Crystal	Space group	Functional	Result
RbLaGeSe4	#4	r2SCAN+rVV10	hole mass (along b) 0.25 m_e; hole mass (at 3° from a) 3.0 m_e; hole mass (at 3° from the normal to the ab plane) 14 m_e
La2Ir4ZnSi3	#115	r2SCAN meta-GGA	permittivity at 633 nm (ε1) 3.6; permittivity at 633 nm (ε2) 21
C11H24BrNO2	P-1	r2SCAN+rVV10	gap slope with pressure 10.9 meV/GPa; calculated gap slope with log volume -0.12 eV; calculated least direct gap slope with log volume -0.12 eV; hydrostatic bulk modulus 11.4 GPa
BiSb3Te6	#160	r2SCAN shifted to the HSE06 gap + spin-orbit coupling	refractive index at 589 nm (across c) 4.29; refractive index at 589 nm (along c) 5.93